First-principles data

formula  space group  case  theory  remark  result
ordered PbS0.5Se0.25Te0.25  C2  neutral S-on-Se antisite defect, 32-atom cell, from the pure elements  HSE06  doubtful: it includes the strain energy of another functional's geometry  defect formation energy 0.24 eV
Sr2SiS4  Ama2  neutral Li interstitial defect, 28-atom cell, from the pure elements  MS-PBEl  doubtful: it includes the strain energy of another functional's geometry  defect formation energy 0.60 eV
cobalt silicide Co2Si  Pnma  Ru-for-Co substitution (site 2 of 2), 1 in 16  rev-vdW-DF2  -  N(E) within ~0.4 eV of EF 0.985 states/eV per atom; electron spin polarization in an energy window around EF -2.53 %; net μ_spin per cell 2.185 Bohr magnetons; largest single-site spin moment (m_max) 0.240 Bohr magnetons
AgPbAsS3  P21/c  -  WC  -  calculated band-gap energy 1.22 eV